Simulation summary

Crystal  Symmetry  Case  experiment  Theory  Remark  Result
monoclinic FeCo4Pd3Pt3Cu  Pm  -  -  PBEsol  -  DOS near EF (about ±0.4 eV) 1.066 states/eV per atom; near-EF spin polarization -59.04 %; largest single-site spin moment (m_max) 2.958 Bohr magnetons; alloy formation enthalpy from the Pmm2 parent compounds FeCo4Pt6Cu and FeCo4Pd6Cu -9.309 meV per atom
hexagonal SrPtGa  P-6m2  (11-20) surface plane, 4.3 Å film  -  PET-OMAD-S (machine-learned potential)  -  E_surf 0.83 J m-2
triclinic Ti13Ni2  P-1  (0 1 0) surface plane, 12.8 Å film  -  HSE06  -  DOS near EF (about ±0.2 eV) 0.585 states/eV per atom
tetragonal Rb4KF5  I4/mmm  -  -  PBEsol  doubtful  harmonic average of the effective mass of holes over crystal directions 2.723 m_0
monoclinic PtTa2S6  C2/m  -  -  r²SCAN+D3(BJ)  -  volume per atom 19.3 Å³/atom
hexagonal FeNi2  P-62m  -  -  r²SCAN+rVV10  -  DOS near EF (about ±0.4 eV) 0.791 states/eV per atom; near-EF spin polarization -65.88 %; largest single-site spin moment (m_max) 3.004 Bohr magnetons
trigonal Ga6NP5  P3m1  neutral missing P atom (site 5 of 5), 48-atom cell, from the pure elements  -  HSE06  doubtful: it includes the strain energy of another functional's geometry  formation energy E_f 3.36 eV
tetragonal Y2Co3ZnGe4  P-4m2  neutral missing Co atom (5-fold site), 30-atom cell  -  r2SCAN  -  DOS near EF (about ±0.4 eV) 0.511 states/eV per atom; near-EF spin polarization -10.33 %; net spin magnetic moment per cell 4.05 Bohr magnetons; largest single-site spin moment (m_max) 1.663 Bohr magnetons
rhombohedral IGZO  R3m  Co substitutional on Ga, 1 in 4  -  r2SCAN  -  cell length a 3.318 angstrom; unit-cell parameter c 25.54 angstrom; average bond length at the dopant site (5 nearest neighbors) 1.916 angstrom; relative variation of the volume per atom -0.399 %
RhPtGe  F-43m  neutral Pt vacancy, 24-atom cell  -  PBEsol+DMFT  -  largest long-lived d-shell local moment in the paramagnetic state 0.041 Bohr magnetons; maximum equal-time d-shell moment 1.189 Bohr magnetons
trigonal Sr2LaTe3  P-3m1  -  -  r2SCAN  -  cell length a 4.654 angstrom; unit-cell parameter c 11.59 angstrom; calculated density 5.324 g/cm^3; mean NN distance 3.300 angstrom; shortest nearest-neighbor distance 3.284 angstrom
tetragonal germanium disulfide  I-42d  neutral H interstitial, 30-atom cell  -  r2SCAN  -  net spin magnetic moment per cell 1 Bohr magnetons; largest single-site spin moment (m_max) 0.106 Bohr magnetons
monoclinic BiIn3Se6  P2_1/m  -  -  PBEsol  -  E_f -0.45 eV/atom
monoclinic BeZn3SeTe3  Cm  (0 1 0) surface plane, 10.3 Å film  -  r²SCAN+D4  -  electron affinity (EA) 3.29 eV
tetragonal CFTS  I-42m  Zn substitutional on Cu, 1 in 8  -  PET-OMat-S (machine-learned potential)  not the ground state  ΔE_sub -0.50 eV
ScBi3O6  P21/c  (010) surface, 9.2 Å film  -  r2SCAN  -  E_surf 0.53 J m-2
rhombohedral KTO  R-3  neutral Li interstitial, 40-atom cell, from the pure elements  -  N12  -  formation energy E_f 0.98 eV
monoclinic CdHg4S2Se3  Cm  -  -  PET-MAD-S 1.6 (machine-learned potential)  -  E_f -0.35 eV/atom
orthorhombic In2Ga2AsSb3  Amm2  Sn substitutional on Ga (next to 4 Sb), 25% Sn  -  HSE06  -  calculated HOMO-LUMO gap 0.000 eV
Ag2CuSn  Pmmn  (100) surface, 9.2 Å film  -  r2SCAN  doubtful  DOS near EF (about ±0.2 eV) 0.299 states/eV per atom
tetragonal SrPd2Ge2  I4/mmm  -  -  PBEsol  -  DOS near EF (about ±0.4 eV) 0.541 states/eV per atom
tetragonal NaPrO2  I4_1/amd  -  -  HSE06  -  largest single-site spin moment (m_max) 1.893 Bohr magnetons
hexagonal PtPd5  P-6m2  (11-20) surface plane, 4.1 Å film  -  HSE06  -  DOS near EF (about ±0.2 eV) 1.333 states/eV per atom
trigonal Hf2ZrTiN4  P3m1  -  -  rev-vdW-DF2  -  DOS near EF (about ±0.4 eV) 0.289 states/eV per atom
cadmium germanium nitride  -  (010) thin film, about 14 Å thick (on the ordered crystal's own axes), with Hg for the outermost Cd  -  HISS  -  valence band maximum below the vacuum level 6.91 eV
tetragonal BaMg2Bi2  I4/mmm  -  -  PBEsol  -  stiffness matrix element C44 10.36 GPa; Poisson's ratio νH in the Hill approximation 0.303; polycrystalline P-wave velocity 2.942 km/s; transverse sound velocity vt of the polycrystalline aggregate 1.565 km/s; θD^el 164.9 K
anatase hafnia  -  (1 1 0) surface plane, 8.4 Å film  HfO2 (phase not stated): electron affinity = 2.7 eV  r2SCAN  -  electron affinity (EA) 2.17 eV
orthorhombic HfTiRh6In4  Amm2  -  -  MACE-MPA-0 (machine-learned potential)  -  transverse sound velocity vt of the polycrystalline aggregate 1.680 km/s; θD^el 221.0 K
SnPt2Se6  -  atomically thin sheet  -  revTPSS  -  calculated maximum gap around the Fermi energy 1.682 eV; calculated HOMO-LUMO gap 1.682 eV
Ru2FeAl  R-3m  -  -  HSE06  -  DOS near EF (about ±0.4 eV) 0.430 states/eV per atom; largest single-site spin moment (m_max) 3.510 Bohr magnetons
monoclinic Ba3In2P4  C2/c  Ga substitutional on In, 1 in 8  -  r2SCAN  -  cell length a 14.03 angstrom; b-axis length 10.88 angstrom; unit-cell parameter c 7.103 angstrom; average bond length at the dopant site (4 nearest neighbors) 2.464 angstrom; relative variation of the volume per atom -0.954 %
tetragonal Ga5PAs2Sb2  I-4m2  (1 0 0) surface plane, 4.1 Å film  -  SevenNet-0 (machine-learned potential)  -  E_surf 0.36 J m-2